DFT results

Co₂GaHf [Fm3̄m] by r²SCAN+SOC => m_L(Co) with spins along the c direction 0.054 Bohr magnetons, local orbital moment on Co for spin quantisation along the a axis 0.051 Bohr magnetons
Na₂Nb₄O₁₁ [Cc] by DFT (r2SCAN) => mean Bader charge on sodium atoms 0.91 e, mean Bader charge on niobium atoms 2.90 e, mean Bader charge on oxygen atoms -1.22 e
RbCuS4 [P212121] by DFT (r2SCAN) => E_hull 0.0 meV/atom, cohesive energy (E_coh) 3.26 eV atom⁻¹, calculated density 3.12 g/cm^3
Y3NiRh [P21/m] by DFT (r2SCAN) => average volume of yttrium atoms by Bader partitioning 18.3 Å³, average volume of nickel atoms by Bader partitioning 23.1 Å³, average volume of rhodium atoms by Bader partitioning 37.1 Å³
CuLa₂Pd [Amm2] by DFT (r2SCAN) => real part ε_1 of the complex permittivity for 633 nm light -3.8, imaginary permittivity ε″ at 633 nm 14
Rb2Cu2Si8O19 [P21/m] by DFT (r2SCAN) => stiffness coefficient c11 88.6 GPa, stiffness coefficient c12 1.3 GPa, stiffness coefficient c13 24.2 GPa, stiffness coefficient c22 72.8 GPa, stiffness coefficient c23 16.5 GPa, stiffness coefficient c33 74.1 GPa
Li₂PuSe₄Tl₂ [C2/m] by r²SCAN+rVV10 => calculated minimum direct band gap 0.60 eV, bandgap calculated with spin–orbit coupling (SOC) 0.36 eV
PdSr₂Zn₅ [Cmcm] by DFT (r2SCAN) => volume-normalised absorption cross-section of a small spherical particle in water over 400–700 nm 20 μm²/μm³, volume-normalised absorption cross-section of a small spherical particle in water over 700–1350 nm 3.7 μm²/μm³